First-principles data

| compound | case | functional | remark | length of the shortest oxygen–gallium bond [Å] | max. O-Ga bond distance [Å] | O–Ga(ads) bond length [Å] |
|---|---|---|---|---|---|---|
| bare (010) β-Ga2O3 | surface O atom (bonded to 2 Ga, and to Ga of the adsorbate; 0.1 Å below the adsorbate-free surface's top heavy atom) beside reacted GaEt3 (split into C4H10Ga (on O) and C2H5 (on Ga)), θ = 0.73 nm⁻² | r²SCAN+rVV10 | the surface is metastable, as it has a lower form; other products may be lower | 1.87 | 1.90 | 1.92 |